Computed values

Calculations on Vac_{Ba}^0 (15-fold site) in YBa2B2O6Cl (space group P2_1/m) (48-atom cell) with r2SCAN+D3(BJ)-ATM yield a net magnetic moment of the simulation cell (spin only) of 0.000 μB and a maximum site-projected spin moment of 0.299 μB.